First-principles data

Crystal; Space group; Functional; Intermediate-to-maximum principal plasma frequency ratio; Solar absorptivity of a planar surface [%]; Light transmittance τv of a layer of thickness 10 nm under daylight illumination [%]; Plasmonic figure of merit −ε′/ε″ at 633 nm; Reflectivity at 633 nm [%]; 633 nm reflectivity contrast between light polarizations [points]
Sc2Zr3N4; P-3m1; r²SCAN; 1; 49; 57; 0.31; 45; 21